DFT results

With r2SCAN+rVV10//rev-vdW-DF2, we obtain for NH* on Ru(10-11) (periodic surface cell of 0.93 square nanometres) a ΔEf per adsorbate at 1.1 nm^-2 vs. NH3(g) and H2(g), mean of -1.02 eV, a ΔEf per adsorbate at 4.3 nm^-2 vs. NH3(g) and H2(g), mean of -0.92 eV, a ΔEf per adsorbate at 7.6 nm^-2 vs. NH3(g) and H2(g), mean of -0.77 eV, a ΔEf per adsorbate at 9.7 nm^-2 vs. NH3(g) and H2(g), mean of -0.61 eV, a ΔEf per adsorbate at 10.8 nm^-2 vs. NH3(g) and H2(g), mean of -0.50 eV and a ΔEf per adsorbate at 11.9 nm^-2 vs. NH3(g) and H2(g), mean of -0.32 eV.
Calculations on tetrakis(dimethylamido)hafnium adsorbed on a full inhibitor layer of 2,2,6,6-tetramethyl-3,5-heptanedione (enol) (bound by Hthd → C11H19O2* + ½ H2; 1.3 per nm²), less one molecule per cell, on bare tungsten(110) (lateral cell area 1.48 nm², under 10 Pa of gas) with transition-state theory on optB88-vdW//r2SCAN+rVV10 (remark: not checked against measurements; with estimated vibrations) yield a log10 of the fractional coverage of physisorbed or chemisorbed intact molecules in equilibrium with the gas at 250 °C, not counting reactions of 0.0.
Calculations on an O atom (bonded to 2 In and 1 Zn; 3.05 Å from the defect) at interstitial H (charge +1; as a hydroxyl; nearest metals Zn at 2.5 Å, In at 2.8 Å, In at 2.8 Å, Ga at 3.0 Å and In at 3.1 Å) in a-InGaZnO4 obtained at a quenching rate of 270 K ps⁻¹ with HSE06 on r2SCAN geometries (remark: such values missed their lab check; a learned potential made the glass) yield a nuclear quadrupole coupling constant C_Q of ¹⁷O of 5.96 MHz.
With HISS, we obtain for Ta replacing Si (Ta(Si)) in β-silicon nitride (P63/m, hexagonal) (spin magnetic moments of 0 and 1 μB in charge states +1 and 0, respectively) (remark: such values missed their lab check) a photon energy of vertical emission on electron capture at charge +1, if radiative of 2.36 eV, an E_opt (vertical), electron photoionization to the conduction band from charge 0 of 3.92 eV, a vertical emission energy for recombination of a valence band hole with the defect in charge state 0 of 2.70 eV and a vertical valence-band-to-defect transition energy, initial charge +1 of 4.27 eV.
With r2SCAN+rVV10, we obtain for Mn_3 cluster on TiN(111) with NH at 100% of the next-layer N sites (remark: an idealized termination; this method missed its lab check; reactions weren't searched for, so a lower one may exist) a ΔE (surface-bond-breaking vs lowest-energy intact configuration) of -0.98 eV.
Calculations on Au replacing Zr (Au(Zr)) in baddeleyite (zirconia) (chemical potentials referenced to the elemental phases) with r2SCAN with HSE06 band edges (remark: not checked against measurements) yield a defect formation enthalpy with the Fermi energy at midgap of 11.57 eV and a thermodynamically stable charge state at EF = E_VBM + Eg/2 of -1 e.
Calculations on SiH* on Mo(321) (periodic surface cell of 1.11 square nanometres) with optB88-vdW//rev-vdW-DF2 (remark: at best metastable in rev-vdW-DF2) yield a ΔEf per adsorbate at 16.2 nm^-2 vs. SiH4(g) and H2(g), mean of -0.72 eV.
With ωB97M-V//ωB97X-D3(BJ), we obtain for the gas-phase ion-pair formation e⁻ + EtCOMe → CH3CO⁺ + C2H5⁻ + e⁻ (parent molecule: 2-butanone) (remark: not checked against measurements) a 0 K thermochemical threshold energy of 10.68 eV.
Calculations on Hf replacing Mg (Hf(Mg)) in magnesium aluminate spinel with HSE06 (remark: a further charge may be stable) yield a highest stable charge state of 2 e and a lowest stable charge state of 0.00 e.
With HSE06, we obtain for Hf replacing As (Hf(As)) in arsenic triselenide (C2/m, monoclinic) (4i Wyckoff site, 6 Se neighbours, mean distance 2.68 Å) (remark: spin-orbit coupling matters here, and is left out; less sure for a partly filled d or f shell; this method missed its lab check) a trap level Et − Ev (+/−) of 0.82 eV and a trap depth Ec − Et (+/−) of 0.20 eV.
With HSE06 + transition-state theory with r2SCAN prefactors, we obtain for H interstitial in 2:3:1 (In:Ga:Zn) amorphous In-Ga-Zn oxide (N = 174 atoms, sample 4) (remark: a learned potential made the glass; the activation energy is too high, to judge by measurements) an activation energy of diffusion for the defect in the +1 charge state, 100–400 °C of 1.24 eV and a lg(D0 / cm² s⁻¹), charge state +1, Arrhenius fit over 100–400 °C of -2.2.
Calculations on CH2CHCH2* on Ir(111) (periodic surface cell of 1.03 square nanometres) with r2SCAN+rVV10//rev-vdW-DF2 (remark: lies above a mixture of thinner and denser layers in rev-vdW-DF2) yield a ΔEf per adsorbate at 5.8 nm^-2 vs. CH4(g) and H2(g), mean of 2.83 eV.
With r2SCAN+rVV10, we obtain for the reaction SiH2Cl2(g) → SiH2Cl* + Cl* (dissociative adsorption; the two halves go to facing atoms of two dimer rows) at whichever two nearby dimer atoms give the lowest path (bare Si and bare Si) on clean strained Si(001)-(2×1), ε∥ = +3.0% (2.51 nm² simulation cell) (remark: a bare dimer is flat rather than buckled in some state; on this stretched face a flat dimer may be lower; the surface has already gained unpaired spins) a ZPE shift of the forward reaction barrier, from the adsorbed state of 0.00 eV and a ZPE shift of the initial-state adsorption energy (before reaction) of 0.01 eV.
With scalar-relativistic PBE0, we obtain for the isolated neutral Kr–Sn diatomic system (head-on impact, CM-frame energies, lowest electronic state obtained) (remark: not checked against measurements) a distance of closest approach at 1 eV of 2.422 Å, a distance of closest approach at 3 eV of 2.149 Å, a distance of closest approach at 10 eV of 1.826 Å, a distance of closest approach at 30 eV of 1.523 Å, a distance of closest approach at 100 eV of 1.195 Å and a distance of closest approach at 300 eV of 0.929 Å.
Calculations on gaseous Hf(NCO)⁺ (singlet, cation of: (isocyanato)hafnium) with ωB97X-D3(BJ) yield a net atomic charge of hafnium in the Hirshfeld scheme of 1.03 e and a Hirshfeld charge on the isocyanato ligand of -0.03 e.
Calculations on P replacing O (P(O)) in α-alumina (R-3c, rhombohedral) (spin magnetic moments of 0 and 1 μB in charge states +5 and +4, respectively) with HSE06 (remark: it has rearranged away from the named sites; an unsure charge correction; such values missed their lab check) yield a Franck–Condon shift dFC in charge state +5, from the geometry of charge state +4 of 1.37 eV, a Huang–Rhys factor on the q = +5 potential energy surface, starting from the q = +4 structure of 21, a ħω_eff, charge state q = +5, along the +5/+4 configuration coordinate of 56 meV, a Franck–Condon shift dFC in charge state +4, from the geometry of charge state +5 of 1.31 eV, a Huang–Rhys factor on the q = +4 potential energy surface, starting from the q = +5 structure of 19 and a ħω_eff, charge state q = +4, along the +5/+4 configuration coordinate of 58 meV.
With PBEsol ΔSCF on r2SCAN geometries, we obtain for the Si-vacancy pair (Si(As)–Va(Ga)) in gallium arsenide (charge -2, atom: As with 3 Ga at 2.42 to 2.45 Å, 2.2 Å from the defect) (remark: such values missed their lab check; one k-point can split like atoms by about 0.3 eV) a binding-energy shift of the As 3d photoemission peak from its position in the defect-free material of -1.00 eV.
With ωB97M-V/SMD//B3LYP-D4, we obtain for the third transition state in the aqueous cleavage of the Ge-Ge bond of GeH(OH)2-GeH3 (a cluster model of germanium) by F⁻ (3 further explicit waters, etchant at 1 mol/L, associative path; at this point: Ge-O forms) a central Ge atomic charge (IAO) of 1.55 e, an IAO partial charge of the leaving germanium atom of -0.39 e and a Wiberg index of the developing Ge···O bond of 0.05.
Calculations on gaseous Zr(NH2)3 (name: triamidozirconium) with binary-encounter-Bethe (BEB) theory on Hartree-Fock orbitals with an ωB97M-V threshold (remark: not checked against measurements; Hartree-Fock's electronic state may differ from DFT's) yield a total electron-impact ionization cross section at 50 eV of 12.4 Å², a total electron-impact ionization cross section at 70 eV of 13.0 Å², a total electron-impact ionization cross section at 100 eV of 12.6 Å², a total electron-impact ionization cross section at 200 eV of 10.0 Å², a total electron-impact ionization cross section at 500 eV of 5.91 Å² and a total electron-impact ionization cross section at 1000 eV of 3.59 Å².
With PBEsol, we obtain for anatase TiO2 with 1 Ta for Ti and 1 N for O in 8 formula units (lowest arrangement found, stress-free, space group Cm, the ideal anatase cell's axes a ≤ b) (remark: not checked against measurements) an a-axis length of 3.774 Å, a b lattice parameter of 3.812 Å, a lattice parameter c of 9.631 Å and a volume per formula unit of 34.64 Å3.
With r2SCAN with HSE06 band edges, we obtain for interstitial As in ceria (CeO2) (Fm-3m) (in the growth that favours it most, with chemical potentials relative to the elements of 0 eV for As) (remark: a lower state may be missing; not checked against measurements) a ΔEf(q = +3) with the Fermi energy at the VBM of -3.05 eV and a defect formation enthalpy with the Fermi energy at midgap of 2.39 eV.
With PBE0-D3(BJ)//ωB97X-D3(BJ), we obtain for the gas-phase dissociative ionization e⁻ + AlF3(NCMe) → AlF3 + MeCN⁺ + 2 e⁻ (NCMe: acetonitrile) (remark: not checked against measurements) a 0 K thermochemical threshold energy of 13.15 eV.
Calculations on the initial uptake of bis(ethylcyclopentadienyl)ruthenium after the inhibitor 1,3-dimethylimidazol-2-ylidene (100 Pa; a full layer wherever it stays) on Ru(0001) (clean) vs. a-SiO2 (4.1 OH nm⁻²) (precursor supplied at 10 Pa) with transition-state theory on optB88-vdW//r2SCAN+rVV10 (no better than guessing on published processes) (remark: r2SCAN+rVV10 missed its lab check on sticking probabilities; first steps on ideal surfaces, not a film's selectivity; one patch of a glass that a learned potential made; the limits are for a further step that takes 1 s or no time; the slab has a lower form; this approach missed its lab check on selectivity; uptake on Ru(0001) is rough; uptake on SiO2 is rough) yield a lower bound on the uptake rate on Ru(0001) relative to that on SiO2 at 150 °C, as log10 of -30.2 and a maximum log10 ratio of uptake rates, Ru(0001) over SiO2, at 150 °C (upper bound) of -12.6.
Calculations on the initial uptake of tricarbonyl(trimethylenemethane)ruthenium after the inhibitor butanethiol (100 Pa; a layer with a one-molecule gap in each cell wherever it stays) on Cu2O(100) model of Cu native oxide with 5.6 bridging OH nm⁻² compared with amorphous SiO2 with 4.1 OH nm⁻² (precursor supplied at 10 Pa) with transition-state theory on rev-vdW-DF2//r2SCAN+rVV10 (no better than guessing on published processes) (remark: this method missed its lab check on sticking probabilities; first steps on ideal surfaces, not a film's selectivity; one patch of a glass that a learned potential made; the limits are for a further step that takes 1 s or no time; the reference surface relaxed to a lower form; the slab has a lower form; this approach missed its lab check on selectivity; uptake on oxidised Cu may be too low) yield a lower limit of log10 of the uptake rate on oxidised Cu over that on SiO2 at 250 °C of -32.8, a lower limit of log10 of the uptake rate on oxidised Cu over that on SiO2 at 350 °C of -27.5, an upper limit of log10 of the uptake rate on oxidized Cu over that on SiO2 at 250 °C of -30.4 and an upper limit of log10 of the uptake rate on oxidized Cu over that on SiO2 at 350 °C of -23.4.
With r2SCAN, we obtain for Na at an interstitial site (Na(i)) in CuAu-type InGaAs2 (ordered phase of the alloy, lowest-energy point on the hopping path) (remark: a rival form or path lies close; not checked against measurements) a lowest principal value of the force dipole tensor at defect charge q = +1, Fermi level at the top of the valence band (positive when it dilates the crystal) of 4.6 eV, a second-largest principal value of the elastic dipole tensor Pij at q = +1 with the Fermi level at the valence band edge (positive sign for expansion) of 8.0 eV and a largest eigenvalue of the defect force-dipole tensor at charge +1, with the Fermi level at the valence band edge (positive when the defect expands the lattice) of 8.0 eV.
With r2SCAN, we obtain for the Σ29 (520)[001] symmetric tilt grain boundary in diamond-cubic Ge (remark: not checked against measurements) a work of separation of the perfect crystal along the grain boundary planes of 2.38 J/m2.
With r2SCAN+rVV10, we obtain for the fluorinated rutile SnO2(110) surface (4.7 terminal and 4.7 bridging F per nm²) after adsorption of 3.1 HF per nm² (in-plane supercell area: 1.29 nm2) (remark: a rebuilt layer, which a real surface needn't reach; sensitive to the slab's thickness) a mean Bader charge before modification of surface F bonded to 1 H of the added atoms of -0.70 e and a post-modification mean Bader charge of surface F bound to 1 added H of -0.73 e.
Calculations on HF* + O* → OH* + F* on an Si-terminated tetragonal-phase WSi2(112) slab with harmonic transition-state theory on optB88-vdW//rev-vdW-DF2 (remark: the same calculation in rev-vdW-DF2 missed its lab check on barriers; the surface itself rearranges; a lower minimum lies just before the saddle; the saddle is mainly another motion than the bond's breaking) yield a log10(kf/s⁻¹) at 200 °C, per site at unit coverages of 13.0, a log10(kf/s⁻¹) at 300 °C, per site at unit coverages of 13.1 and a log10(kf/s⁻¹) at 400 °C, per site at unit coverages of 12.8.
With RPBE//r2SCAN+rVV10, we obtain for the reaction O(g) → O(surface) on O/NiAl(110) with 26.0 O atoms nm⁻² adsorbed on the originally clean surface (in-plane supercell area: 0.92 nm2) (remark: r2SCAN+rVV10 missed its lab check; a rebuilt layer, which a real surface needn't reach) a mean energy change of the reaction on going from zero to this coverage of -6.27 eV.
Calculations on the isolated neutral Sc–Cs diatomic system (energies in the center-of-mass system, classical scattering by the repulsive branch of the lowest state identified) with scalar-relativistic ωB97M-V (remark: not checked against measurements) yield a diffusion cross section at 100 eV of 5.11 Å², a diffusion cross section at 300 eV of 3.01 Å², a diffusion cross section at 1000 eV of 1.49 Å² and a diffusion cross section at 3000 eV of 0.753 Å².
With r2SCAN+rVV10//rev-vdW-DF2, we obtain for the reaction Al(CH3CH(CH2)CH3)(N(CH3)2)* → Al(CH3CH(CH2)CH3)* + N(CH3)2* on Al-terminated γ-TiAl(110) (remark: the same calculation in rev-vdW-DF2 missed its lab check; the slab's lower magnetic state isn't used) an intrinsic activation energy of the surface step, from the adsorbed reactant of 0.83 eV.
Calculations on gallium nitride (P63mc, hexagonal) (wurtzite phase, under negative hydrostatic pressure) with r2SCAN yield a strain energy at 0.8% mean linear strain of 3.7 meV per atom, a strain energy at 2% mean linear strain of 22.9 meV per atom, a strain energy at 4% mean linear strain of 87.3 meV per atom, a strain energy at 6% mean linear strain of 184.5 meV per atom, a strain energy at 8% mean linear strain of 308.3 meV per atom and a strain energy at 10% mean linear strain of 452.7 meV per atom.